## reaction MoH2(EtCp)2(g) + 9 CH3OH(g) → Mo(s) + 9 CO(g) + 14 CH4(g)
r²SCAN+rVV10//rev-vdW-DF2 results
remark: this method missed its lab check, putting depositions too far uphill
electronic energy change of the reaction, ΔE: 0.43 eV
thermodynamic driving force as ΔG of reaction at 200 °C, each gas at 1 bar: -9.55 eV
thermodynamic driving force as ΔG of reaction at 300 °C, each gas at 1 bar: -11.36 eV
thermodynamic driving force as ΔG of reaction at 400 °C, each gas at 1 bar: -13.14 eV

## reaction 2 Ni(Me-amd)2(g) + SiH4(g) → Ni2Si(s) + 2 HMe-amd(g) + 2 CH3NCCH2(g) + 2 CH2NH(g) + 2 H2(g), HMe-amd: N,N'-dimethylacetamidine, Me-amd: N,N'-dimethylacetamidinate
r²SCAN+rVV10//rev-vdW-DF2 results
remark: this method missed its lab check, putting depositions too far uphill
electronic energy change of the reaction, ΔE: 1.87 eV
thermodynamic driving force as ΔG of reaction at 200 °C, each gas at 1 bar: -2.11 eV
thermodynamic driving force as ΔG of reaction at 300 °C, each gas at 1 bar: -2.87 eV
thermodynamic driving force as ΔG of reaction at 400 °C, each gas at 1 bar: -3.62 eV

## the reaction W(CO)6(g) + 2 SiH3N(CH3)2(g) → WSi2(s) + 2 HN(CH3)2(g) + 6 CO(g) + 2 H2(g)
r²SCAN+rVV10//rev-vdW-DF2 results
remark: this method missed its lab check, putting depositions too far uphill
electronic energy change of the reaction, ΔE: 4.25 eV
thermodynamic driving force as ΔG of reaction at 200 °C, each gas at 1 bar: -0.42 eV
thermodynamic driving force as ΔG of reaction at 300 °C, each gas at 1 bar: -1.33 eV
thermodynamic driving force as ΔG of reaction at 400 °C, each gas at 1 bar: -2.24 eV

## the reaction 3 MoO2Br2(g) + 4 SiHCl3(g) + 4 H2(g) → MoSi2(s) + 2 MoOBr3(g) + 2 SiCl4(g) + 4 HCl(g) + 4 H2O(g)
optB88-vdW//rev-vdW-DF2 results
remark: this method missed its lab check, putting depositions too far uphill
electronic energy change of the reaction, ΔE: 2.96 eV
thermodynamic driving force as ΔG of reaction at 200 °C, each gas at 1 bar: 2.76 eV
thermodynamic driving force as ΔG of reaction at 300 °C, each gas at 1 bar: 2.59 eV
thermodynamic driving force as ΔG of reaction at 400 °C, each gas at 1 bar: 2.42 eV

## reaction CoCp(CO)2(g) + 4 SiH3Cl(g) → CoSi2(s) + 2 SiCl2(g) + 5/2 C2H2(g) + 2 CO(g) + 6 H2(g)
rev-vdW-DF2 results
remark: this method missed its lab check, putting depositions too far uphill
electronic energy change of the reaction, ΔE: 7.84 eV
thermodynamic driving force as ΔG of reaction at 200 °C, each gas at 1 bar: 2.45 eV
thermodynamic driving force as ΔG of reaction at 300 °C, each gas at 1 bar: 1.46 eV
thermodynamic driving force as ΔG of reaction at 400 °C, each gas at 1 bar: 0.46 eV

## reaction RuH2(PF3)4(g) + 1/2 O2(g) → Ru(s) + 4 PF3(g) + H2O(g)
r²SCAN+rVV10//rev-vdW-DF2 results
remark: this method missed its lab check, putting depositions too far uphill
electronic energy change of the reaction, ΔE: 0.70 eV
thermodynamic driving force as ΔG of reaction at 200 °C, each gas at 1 bar: -2.03 eV
thermodynamic driving force as ΔG of reaction at 300 °C, each gas at 1 bar: -2.58 eV
thermodynamic driving force as ΔG of reaction at 400 °C, each gas at 1 bar: -3.11 eV

## reaction 14/3 RhAl(s) + [RhCl(PF3)2]2(g) → 2/3 AlCl3(s) + 4 AlF3(s) + 28/9 Rh2P(s) + 4/9 RhP2(s)
optB88-vdW//rev-vdW-DF2 results
remark: this method missed its lab check, putting depositions too far uphill
electronic energy change of the reaction, ΔE: -21.25 eV
thermodynamic driving force as ΔG of reaction at 200 °C, each gas at 1 bar: -19.42 eV
thermodynamic driving force as ΔG of reaction at 300 °C, each gas at 1 bar: -19.04 eV
thermodynamic driving force as ΔG of reaction at 400 °C, each gas at 1 bar: -18.67 eV

## reaction Ir(EtCp)(chd)(g) + 9/4 CH3OH(g) → Ir(s) + 13/2 C2H4(g) + 9/4 CO(g), chd: 1,3-cyclohexadiene
r²SCAN+rVV10//rev-vdW-DF2 results
remark: this method missed its lab check, putting depositions too far uphill
electronic energy change of the reaction, ΔE: 5.14 eV
thermodynamic driving force as ΔG of reaction at 200 °C, each gas at 1 bar: 0.16 eV
thermodynamic driving force as ΔG of reaction at 300 °C, each gas at 1 bar: -0.75 eV
thermodynamic driving force as ΔG of reaction at 400 °C, each gas at 1 bar: -1.66 eV

## reaction 1/2 [RhCl(PF3)2]2(g) + 2 AlI3(g) → RhAl(s) + AlClI2(g) + 2 PF3(g) + 2 I2(g)
optB88-vdW//rev-vdW-DF2 results
remark: this method missed its lab check, putting depositions too far uphill
electronic energy change of the reaction, ΔE: 1.75 eV
thermodynamic driving force as ΔG of reaction at 200 °C, each gas at 1 bar: -0.13 eV
thermodynamic driving force as ΔG of reaction at 300 °C, each gas at 1 bar: -0.48 eV
thermodynamic driving force as ΔG of reaction at 400 °C, each gas at 1 bar: -0.83 eV

## reaction 8 Al(CH3CH(CH2)CH3)3(g) + 1/2 [Ta(CH3O)5]2(g) → Al3Ta(s) + 5 Al(CH3CH(CH2)CH3)2(CH3O)(g) + 14 CH3C(CH2)CH3(g) + 7 H2(g)
RPBE//rev-vdW-DF2 results
remark: this method missed its lab check, putting depositions too far uphill
electronic energy change of the reaction, ΔE: 5.03 eV
thermodynamic driving force as ΔG of reaction at 200 °C, each gas at 1 bar: -9.61 eV
thermodynamic driving force as ΔG of reaction at 300 °C, each gas at 1 bar: -12.24 eV
thermodynamic driving force as ΔG of reaction at 400 °C, each gas at 1 bar: -14.87 eV

## reaction 3 Ir(CH2CHCH2)(CO)3(g) + 15 SiH2I2(g) → Ir3Si5(s) + 10 SiHI3(g) + 3 CH3CHCH2(g) + 9 CO(g) + 17/2 H2(g)
RPBE//rev-vdW-DF2 results
remark: this method missed its lab check, putting depositions too far uphill
electronic energy change of the reaction, ΔE: -0.69 eV
thermodynamic driving force as ΔG of reaction at 200 °C, each gas at 1 bar: -8.16 eV
thermodynamic driving force as ΔG of reaction at 300 °C, each gas at 1 bar: -9.60 eV
thermodynamic driving force as ΔG of reaction at 400 °C, each gas at 1 bar: -11.05 eV

## reaction Co(Me-amd)2(g) + SiHCl3(g) → CoSi(s) + 2 CH3NCNCH3(g) + C2H4(g) + 3 HCl(g), Me-amd: N,N'-dimethylacetamidinate
optB88-vdW//rev-vdW-DF2 results
remark: this method missed its lab check, putting depositions too far uphill
electronic energy change of the reaction, ΔE: 3.72 eV
thermodynamic driving force as ΔG of reaction at 200 °C, each gas at 1 bar: 0.63 eV
thermodynamic driving force as ΔG of reaction at 300 °C, each gas at 1 bar: 0.06 eV
thermodynamic driving force as ΔG of reaction at 400 °C, each gas at 1 bar: -0.50 eV

## the reaction Ni(tmeda)Cl2(g) + 3 SiH2Cl2(g) → NiSi2(s) + tmeda(g) + SiCl2(g) + 6 HCl(g), tmeda: tetramethylethylenediamine
r²SCAN+rVV10//rev-vdW-DF2 results
remark: this method missed its lab check, putting depositions too far uphill
electronic energy change of the reaction, ΔE: 5.05 eV
thermodynamic driving force as ΔG of reaction at 200 °C, each gas at 1 bar: 2.16 eV
thermodynamic driving force as ΔG of reaction at 300 °C, each gas at 1 bar: 1.61 eV
thermodynamic driving force as ΔG of reaction at 400 °C, each gas at 1 bar: 1.06 eV

## reaction Rh(hfac)(CO)2(g) + 3 (CH3)2NNH2(g) → Rh(s) + 3 CH3NCH2(g) + 3 HCN(g) + 4 CO(g) + 1/2 H2(g) + 6 HF(g), hfac: hexafluoroacetylacetonate
optB88-vdW//rev-vdW-DF2 results
remark: this method missed its lab check, putting depositions too far uphill
electronic energy change of the reaction, ΔE: 5.26 eV
thermodynamic driving force as ΔG of reaction at 200 °C, each gas at 1 bar: -5.18 eV
thermodynamic driving force as ΔG of reaction at 300 °C, each gas at 1 bar: -7.11 eV
thermodynamic driving force as ΔG of reaction at 400 °C, each gas at 1 bar: -9.04 eV

## the reaction Ni(CH2CHCH2)Cp(g) + SiH3CH3(g) → NiSi(s) + CpH(g) + CH3CHCH2(g) + 1/2 H2(g) + CH3(g)
rev-vdW-DF2 results
remark: this method missed its lab check, putting depositions too far uphill
electronic energy change of the reaction, ΔE: 0.03 eV
thermodynamic driving force as ΔG of reaction at 200 °C, each gas at 1 bar: -1.01 eV
thermodynamic driving force as ΔG of reaction at 300 °C, each gas at 1 bar: -1.22 eV
thermodynamic driving force as ΔG of reaction at 400 °C, each gas at 1 bar: -1.43 eV

## the reaction 2 Rh(acac)3(g) + 9 Al(CH3)3(g) → Rh2Al9(s) + 6 CH3CHCH2(g) + 6 C2H4(g) + 15/2 C2H2(g) + 12 CO(g) + 24 H2(g), acac: acetylacetonate
rev-vdW-DF2 results
remark: this method missed its lab check, putting depositions too far uphill
electronic energy change of the reaction, ΔE: 40.89 eV
thermodynamic driving force as ΔG of reaction at 200 °C, each gas at 1 bar: 7.57 eV
thermodynamic driving force as ΔG of reaction at 300 °C, each gas at 1 bar: 1.82 eV
thermodynamic driving force as ΔG of reaction at 400 °C, each gas at 1 bar: -3.93 eV

## reaction Ti(N(CH3)2)4(g) + Si2H6(g) → TiSi2(s) + 4 CH3NCH2(g) + 5 H2(g)
r²SCAN+rVV10//rev-vdW-DF2 results
remark: this method missed its lab check, putting depositions too far uphill
electronic energy change of the reaction, ΔE: 5.12 eV
thermodynamic driving force as ΔG of reaction at 200 °C, each gas at 1 bar: 0.08 eV
thermodynamic driving force as ΔG of reaction at 300 °C, each gas at 1 bar: -0.81 eV
thermodynamic driving force as ΔG of reaction at 400 °C, each gas at 1 bar: -1.70 eV

## the reaction Al(CH3CH(CH2)CH3)3(g) + RuCp2(g) → RuAl(s) + 2 CpH(g) + 3 CH3C(CH2)CH3(g) + 1/2 H2(g)
optB88-vdW//rev-vdW-DF2 results
remark: this method missed its lab check, putting depositions too far uphill
electronic energy change of the reaction, ΔE: 0.90 eV
thermodynamic driving force as ΔG of reaction at 200 °C, each gas at 1 bar: -2.14 eV
thermodynamic driving force as ΔG of reaction at 300 °C, each gas at 1 bar: -2.71 eV
thermodynamic driving force as ΔG of reaction at 400 °C, each gas at 1 bar: -3.28 eV

## the reaction Ni(CH2CHCH2)Cp(g) + 5 Al(CH3)3(g) → NiAl3(s) + 2 AlCp(g) + 13/2 C2H2(g) + 16 H2(g)
optB88-vdW//rev-vdW-DF2 results
remark: this method missed its lab check, putting depositions too far uphill
electronic energy change of the reaction, ΔE: 21.33 eV
thermodynamic driving force as ΔG of reaction at 200 °C, each gas at 1 bar: 8.56 eV
thermodynamic driving force as ΔG of reaction at 300 °C, each gas at 1 bar: 6.52 eV
thermodynamic driving force as ΔG of reaction at 400 °C, each gas at 1 bar: 4.45 eV

## reaction Pt(CH3)2(CO)2(g) + 1/3 Si3H8(g) → PtSi(s) + 2 CO(g) + 4/3 H2(g) + 2 CH3(g)
rev-vdW-DF2 results
remark: this method missed its lab check, putting depositions too far uphill
electronic energy change of the reaction, ΔE: 2.58 eV
thermodynamic driving force as ΔG of reaction at 200 °C, each gas at 1 bar: -0.22 eV
thermodynamic driving force as ΔG of reaction at 300 °C, each gas at 1 bar: -0.73 eV
thermodynamic driving force as ΔG of reaction at 400 °C, each gas at 1 bar: -1.23 eV

## reaction TiSi2(s) + SiH3N(CH3)2(g) → 2 SiC(s) + TiN(s) + Si(s) + 9/2 H2(g)
r²SCAN+rVV10//rev-vdW-DF2 results
remark: not checked against measurements
electronic energy change of the reaction, ΔE: -2.39 eV
thermodynamic driving force as ΔG of reaction at 200 °C, each gas at 1 bar: -4.68 eV
thermodynamic driving force as ΔG of reaction at 300 °C, each gas at 1 bar: -5.00 eV
thermodynamic driving force as ΔG of reaction at 400 °C, each gas at 1 bar: -5.34 eV

## the reaction 3 Al(CH3CH(CH2)CH3)3(g) + Sc(N(CH3)2)3(g) → Al3Sc(s) + 9/2 CH3CH(CH3)CH3(g) + 9/2 CH3C(CH2)CH3(g) + 3 CH3NCH2(g) + 3/2 H2(g)
RPBE//rev-vdW-DF2 results
remark: this method missed its lab check, putting depositions too far uphill
electronic energy change of the reaction, ΔE: 0.52 eV
thermodynamic driving force as ΔG of reaction at 200 °C, each gas at 1 bar: -6.73 eV
thermodynamic driving force as ΔG of reaction at 300 °C, each gas at 1 bar: -8.10 eV
thermodynamic driving force as ΔG of reaction at 400 °C, each gas at 1 bar: -9.44 eV

## reaction 13/3 Al(CH3)3(g) + TiI4(g) + 13/2 H2(g) → Al3Ti(s) + 4/3 AlI3(g) + 13 CH4(g)
RPBE//rev-vdW-DF2 results
remark: this method missed its lab check, putting depositions too far uphill
electronic energy change of the reaction, ΔE: -9.89 eV
thermodynamic driving force as ΔG of reaction at 200 °C, each gas at 1 bar: -9.02 eV
thermodynamic driving force as ΔG of reaction at 300 °C, each gas at 1 bar: -9.06 eV
thermodynamic driving force as ΔG of reaction at 400 °C, each gas at 1 bar: -9.06 eV